Calculated properties

We ran ωB97X-D3(BJ) on the transition state of the gas-phase ligand exchange MoO2(acac)2 + BH3 → MoH(O)2(acac) + BH2OC(CH3)(CHC(CH3)(O)) (singlet path, step 2 of 2; acac: acetylacetonate) and found that its molybdenum–oxygen distance for the bond that the reaction cleaves is 2.34 Å, its Mayer bond order of the Mo–O bond broken in the reaction is 0.16, its boron–hydrogen distance for the bond that the reaction cleaves is 2.06 Å, its Mayer bond order of the B–H bond broken in the reaction is 0.12, its d(Mo–H) for the bond formed by the reaction is 1.72 Å and its Mayer bond order for the molybdenum–hydrogen bond established in the course of the reaction is 0.83. When the first activated complex in the rupture of the Mo-O bond of the MoO₃ model cluster MoO₂(OH)-OMoO₂OH by the F⁻ anion in aqueous medium (no further explicit waters, etchant at 1 mol/L, a path on which the metal first binds the new group; at this point: Mo-F forms and H transfer) is calculated with B3LYP-D4/C-PCM, the distance between the central Mo and the leaving O is 1.901 Å, the imag. freq. (abs. value) is 492 cm⁻¹, the length of the partially formed Mo-F bond is 2.415 Å and the attack angle relative to the bond to the leaving group is 80 °. We ran B3LYP-D4/C-PCM on the reaction intermediate for cleavage of the Mo–O bond in MoO₂(OH)-OMoO₂OH (MoO₃ cluster model) by HCl in aqueous solution (3 further explicit waters, etchant at 1 mol/L, its parts already together, a path on which the metal first binds the new group; at this point: with the bond whole and a new group other than water on the metal) and found that its distance between the central Mo and the leaving O is 1.944 Å, its Mo-Cl bond length (entering group) is 2.400 Å and its bond angle between the newly attached and departing groups is 155 °.